DFT results

[r2SCAN] Au₄InBi [F4̄3m, no. 216]: mean Bader charge (Au) = -0.29 e, mean Bader charge (In) = 0.63 e, mean Bader charge (Bi) = 0.53 e
[r2SCAN] K₃La(AsO₄)₂ [P2₁, no. 4]: mean Bader charge (K) = 0.87 e, mean Bader charge (La) = 2.27 e, mean Bader charge (As) = 2.77 e, mean Bader charge (O) = -1.30 e
[r2SCAN+rVV10] Cs₂HgGeTe₄ [I4̄2m, no. 121]: mean Bader charge (Cs) = 0.75 e, mean Bader charge (Hg) = 0.19 e, mean Bader charge (Ge) = 0.48 e, mean Bader charge (Te) = -0.54 e
[r2SCAN] Li₆BeZrF₁₂ [I4₁/amd, no. 141]: mean Bader charge (Li) = 0.92 e, mean Bader charge (Be) = 1.78 e, mean Bader charge (Zr) = 2.89 e, mean Bader charge (F) = -0.85 e
[r2SCAN+rVV10] (H₃O)UO₂(HSeO₃)(SeO₄) [P2₁/c, no. 14]: mean Bader charge (U) = 3.12 e, mean Bader charge (H) = 0.66 e, mean Bader charge (Se) = 2.55 e, mean Bader charge (O) = -1.09 e
[r2SCAN+U] K₂PuBr₂Cl₄ [C2/m, no. 12]: mean Bader charge (K) = 0.89 e, mean Bader charge (Pu) = 2.22 e, mean Bader charge (Br) = -0.64 e, mean Bader charge (Cl) = -0.68 e
[r2SCAN] TiRh₂Sn₂ [Pmmn, no. 59]: mean Bader charge (Ti) = 1.48 e, mean Bader charge (Rh) = -1.11 e, mean Bader charge (Sn) = 0.37 e
[r2SCAN] Sc3IrC4 [C2/m]: mean Bader charge (Sc) = 1.69 e, mean Bader charge (Ir) = -0.32 e, mean Bader charge (C) = -1.19 e